Calculated properties

| crystal | symmetry | case | functional | remark | result |
|---|---|---|---|---|---|
| ZrSi2 | Cmcm | freestanding [100]-oriented nanowire, 0.42 nm in diameter,, 3 atoms per repeat, as ZrSi2 | r2SCAN | not checked against measurements; magnetic here, unlike the bulk, perhaps spuriously | per-atom excess energy E_exc vs. bulk (0 K) 2.191 eV/atom; excess energy per unit nominal surface area at 0 K 2.18 J/m^2 |
| F-terminated m-ZrO2(-111) (18.0 F nm⁻²) | - | ligand transfer F* + HBr → Br* + HF, which hands Br to a top Zr atom (originally bonded to 5 F and 3 O), 1.33 nm² cell | RPBE//r²SCAN+rVV10 | not checked against measurements; the starting site has a lower form; the surface is metastable, as it has a lower form | energy of the most stable bound state found, relative to the separated reactants 0.60 eV |